Within r2SCAN+rVV10 with HSE06 band edges, a Ru(0001) coating on scheelite-type SrMoO4(112) is found to have an electron barrier of 1.00 eV.